With PBEsol, we obtain for InGa3PBi3 (Pmm2) a θ_D from the mean sound velocity of 177.6 K.

With PET-OMat-S (machine-learned potential), we obtain for W2IrPt (Pmmm) a θ_D from the mean sound velocity of 376.0 K.

With PBEsol, we obtain for Hf2Ni2Sn (#65) a θ_D from the mean sound velocity of 304.5 K.

Calculations on AlMg3O6Sc (#160) with PBEsol yield a θ_D from the mean sound velocity of 649.5 K.

Calculations on NbRe2V (#225) with PBEsol yield a θ_D from the mean sound velocity of 423.7 K.

With optB88-vdW, we obtain for RuPtAl2 (P4/mmm) a θ_D from the mean sound velocity of 435.4 K.

With PET-OMat-S (machine-learned potential), we obtain for AgPd2V (#69) a θ_D from the mean sound velocity of 337.6 K.

Calculations on GeIn2MgN4 (#121) with HSE06 yield a θ_D from the mean sound velocity of 491.8 K.

With PBEsol, we obtain for AlBa3FO4 (#140) a θ_D from the mean sound velocity of 346.9 K.

Calculations on NbGe2 (I4/mmm) with HSE06 yield a θ_D from the mean sound velocity of 499.2 K.

Calculations on I6Na2PbSr (#146) with PBEsol yield a θ_D from the mean sound velocity of 102.9 K.

With HSE06, we obtain for Mg2ZrIn (P4/mmm) a θ_D from the mean sound velocity of 371.9 K.